compound; space group; case; method; remark; CBM effective mass [m₀]
Rb3TaSe4; I-42m; -; PBE; -; 0.99
ordered Cd0.75Zn0.25I2; -; ultrathin sheet; AM05; doubtful; 0.40